Computed values

## B_Si near the interface of 4H-SiC(11-20) capped with nitrided SiO2, 1.9 Å into the 4H-SiC from interface 1
r2SCAN results
remark: one site in one model; shallow levels aren't counted
stable charge with the Fermi level at the VBM of 4H-SiC: 0.00 e
stable charge with the Fermi level at the CBM of 4H-SiC: -1 e

## interstitial O near the interface of Al2O3 on 4H-SiC(0001), 5.2 Å into the amorphous Al2O3 from interface 2, the C face, (000-1), of 4H-SiC against Al2O3, bonded to 2 Al at charge 0, bonded to 3 Al at charge -2
HISS results
remark: one site in one model; shallow levels aren't counted; the defect moves or rebonds away from this site; its depth differs with its charge
stable charge with the Fermi level at the VBM of 4H-SiC: 0.00 e
stable charge with the Fermi level at the CBM of 4H-SiC: -2 e